## (101) symmetric tilt grain boundary about the [010] axis in θ-CuAl2, with Mn replacing Cu, 4.34 solute atoms per nm²
DFT (r2SCAN) results
remark: a lower structure of the clean boundary exists; the solute's site lies off the boundary plane; the functionals differ on the solute's moment
m_Mn, magnetic moment of the Mn solute: 2.55 μB

## Si(001)-2×1 with adsorbed Cl on all spectator sites, band of the Si-H stretch of SiH bonded to three Si (one mode per cell) at the reacting site after the step H2Se(g) → SeH* + H* (at the two atoms of one dimer (bare Si and bare Si)), 2.4 nm² cell
r²SCAN+rVV10 results
remark: the product may have lower forms
harmonic frequency: 2187 cm^-1
anharmonic wavenumber ν̃_anh (Morse approximation): 2108 cm^-1
harmonic vibrational frequency upon H-to-D isotopic substitution: 1573 cm^-1

## amorphous In-Ga-Zn oxide (In:Ga:Zn = 2:1:2), In atom (bonded to 5 O; to 6 O without the defect; 2.69 Å from the defect) at an O vacancy (charge +2; the missing O was bonded to 1 In and 2 Ga; nearest metals Ga at 2.6 Å, In at 2.7 Å, Ga at 2.8 Å, Zn at 3.3 Å and Ga at 3.3 Å)
LAK on r²SCAN geometries results
remark: such values missed their lab check, which had only other elements; a learned potential made the glass; the sign means little, as η is near 1
¹¹⁵In nuclear quadrupole coupling constant (C_Q): 285 MHz

## gas-phase reaction AlHF2 → AlF2 + H
a collision-limit estimate on r²SCAN-D4//PBE0-D3(BJ) results
remark: not checked against measurements
upper-bound log10 k(p→∞) at 200 °C, with k in s⁻¹: -21.1
upper-bound log10 k(p→∞) at 300 °C, with k in s⁻¹: -14.5
upper-bound log10 k(p→∞) at 400 °C, with k in s⁻¹: -9.9

## the gas-phase reaction Ga(NEtMe)3 + H2S → Ga(NEtMe)2(SH) + HNEtMe
transition-state theory on ωB97M(2)//PBE0-D3(BJ) results
remark: not checked against measurements; the reactants first form a complex; the barrier from the reactants' complex may be much higher
common logarithm of the pseudo-unimolecular rate constant in s⁻¹ at 200 °C with the co-reactant at 100 Pa: 1.6
common logarithm of the pseudo-unimolecular rate constant in s⁻¹ at 300 °C with the co-reactant at 100 Pa: 1.6
common logarithm of the pseudo-unimolecular rate constant in s⁻¹ at 400 °C with the co-reactant at 100 Pa: 1.5

## the reaction SiH2F2* → SiH2F* + F* on Ru(0001)
optB88-vdW//rev-vdW-DF2 results
remark: the same calculation in rev-vdW-DF2 missed its lab check; the path may rise further; it probably has a faster way to split; only an estimate, as no saddle converged; a reactant or product has no intact minimum
transition-state level on the energy profile, with the gas-phase reactant as zero: -0.22 eV

## the reaction Mo(CH2CHCH2)(CO)* → Mo(CO)* + CH2CHCH2* on Mo(110)
r²SCAN+rVV10//rev-vdW-DF2 results
remark: this method puts whole depositions too far uphill
surface reaction energy ΔE, each adsorbate in its own cell: 0.28 eV

## OH-terminated amorphous SiO2 (4.1 OH nm⁻²), reaction O-H* + HfCl4 → O-HfCl3* + HCl at a full inhibitor layer of benzotriazole (bound by benzotriazole + OH* → C6H4N3* + H2O; 2.1 per nm²), 1.45 nm² cell
r²SCAN+rVV10 results
remark: one patch of a glass that a learned potential made; the slab has a lower form
Bader partial charge on the reacting Hf atom in the transition-state structure: 2.51 e
Bader partial charge on the reacting Cl atom in the transition-state structure: -0.56 e

## elementary step CoCl2* + Al* → AlCl* + CoCl* on Co(0001)
harmonic transition-state theory on RPBE//rev-vdW-DF2 results
remark: the saddle has no imaginary mode on a rigid slab; the saddle is only one stage's, and another may be higher; DFT didn't follow the whole path
base-10 logarithm of the per-site forward rate constant in s⁻¹ at 200 °C and unit coverages: 12.1
base-10 logarithm of the per-site forward rate constant in s⁻¹ at 300 °C and unit coverages: 12.2
base-10 logarithm of the per-site forward rate constant in s⁻¹ at 400 °C and unit coverages: 12.3
log10 of the site-normalized backward rate constant in s⁻¹ at unit coverages, 300 °C: 1.7

## tantalum nitride (TaN) (P-62m), Cl bound to the N vacancy, Cl next to 5 Ta and 4 N
DFT (r2SCAN) results
remark: not checked against measurements; the small cell strains the interstitial, raising its energy
E_b of interstitial Cl to the vacancy (no ZPE, E_b > 0 for attraction): 3.60 eV
binding energy E_b between the vacancy and the Cl interstitial (zero-point vibrations included, positive if binding is favourable): 3.60 eV

## Sn on B's site beside an adatom of H in free-standing monolayer h-BN
r²SCAN+rVV10 + spin-orbit coupling results
remark: such values missed their lab check
acceptor ionization energy (0/-): 4.30 eV
(0/-1) charge transition level relative to the vacuum level: -1.74 eV

## gas-phase reaction FeCpCl(CO)2 → FeCp(CO)2 + Cl
ωB97M-V//PBE0-D3(BJ) results
BDE_298: 299.0 kJ/mol
ΔG_rxn at 298 K and 1 bar: 256 kJ/mol
ΔG_rxn at 500 K and 1 bar: 227 kJ/mol
ΔG_rxn at 700 K and 1 bar: 198 kJ/mol